Within r2SCAN+rVV10, Mg on the Ta site (Mg_Ta) in TaSi2 (P3212) (on 1 of 9 sublattice sites) is found to have a substitution energy of 2.8 eV.
B substituting for C in Hf3CSb (Cmcm) (1 in 6) was studied in SevenNet-l3i5 (machine-learned potential) (remark: doubtful: it relaxed to a cell whose proportions differ from the given one's by over 8%), where its substitution energy equals 0.6 eV.